Simulation summary

Within MACE-MPA-0 (machine-learned potential), calcium hafnium oxide (CaHfO2) (R3m) is found to have an incompressibility of 71 GPa.

Within RPBE, GePdNi2Si4 (Pm) (on the lattice of PtPdNi2Si4) is found to have a density of states N(E) averaged over approximately E_F ± 0.2 eV of 0.403 states/eV per atom.

Within PW91, intermetallic Li2Ag (R3m) is found to have a volume of 18 Å³/atom.

Al5Sb3Bi2 (R3m) was studied in PET-OMat-S (machine-learned potential), where its frequency of the lowest Γ-point optical mode (negative values denote imaginary frequencies) equals 30.86 1/cm.